Computed values

- Nb2Co3Ir3 (Fmmm): PET-OMat-S (machine-learned potential) average volume per atom 13.8 Å³ per atom